A C atom (bonded to 3 Si at 1.84 Å; 5.8 Å from the defect's centre; 1.2 Å into the 4H-SiC from the interface) at interstitial C (charge +1; spin moment 1 μB; 3.5 Å into the amorphous SiO2 from the interface) in a stack of SiO2 on 4H-SiC(1-100) was studied in hybrid DFT (HSE06) (remark: one small model of the interface; atoms move off their sites), where its ground-state IAO charge of C equals -0.83 e.